CaAgBi2 (I4/mmm, No. 139) (elements: metals) was studied in DFT (r2SCAN), where its formation energy of the most stable exchange antisite pair equals 0.61 eV.